Simulation summary

formula, case, theory, remark, result
bare Cu(111) surface, "reaction [C2H3O2]* + Hf(MeCp)2Me(OMe) → Me* + [C2H3O2]Hf(MeCp)2(OMe)* (Hf(MeCp)2Me(OMe) = methoxo(methyl)bis(methylcyclopentadienyl)hafnium) at a full inhibitor layer of acetic acid (bound by AcOH → C2H3O2* + ½ H2; 6.7 per nm²), 1.48 nm² cell", r²SCAN+rVV10, an unconfirmed saddle, net Bader charge of the reacting Cu atom at the TS 0.39 e; net Bader charge of the reacting O atom at the TS -1.30 e; net Bader charge of the reacting Hf atom at the TS 2.38 e; net Bader charge of the reacting C atom at the TS -0.49 e
"Cu₂O(100) with bridging OH at an areal density of 5.6/nm², standing in for copper's native oxide", "reaction Mo(C6H6)2 → C12H11Mo* + H* (by C-H scission), 1.43 nm² cell", r²SCAN+rVV10, -, net Bader charge of the reacting Cu atom at the TS 0.46 e; net Bader charge of the reacting O atom at the TS -1.20 e; net Bader charge of the reacting C atom at the TS -0.43 e; net Bader charge of the reacting H atom at the TS 0.45 e